Task: estimate the LDA result for WZrS2Te2 (#187).
Answer: density of states within about 0.2 eV of the Fermi level 0.400 states/eV per atom